DFT results

cooperite (PtS), +0.5% biaxial strain in the (100) plane by PET-OMAD-S (machine-learned potential) → elastic strain energy 0.755 meV/atom, average in-plane stress (tensile positive) 1.285 GPa
CuAu-I GaAlAs₂, -2% biaxial strain in the (001) plane by PBE → lowest ω_opt(Γ) (< 0 if imaginary) 84.13 cm⁻¹
Li₂NbSe₂ (Fmm2) by MS2 (remark: doubtful: it includes the strain energy of another functional's geometry) → heat of formation -0.7 eV per atom
Hg₆S₅Se (P3m1) by PET-MAD-S 1.6 (machine-learned potential) → heat of formation -0.2 eV per atom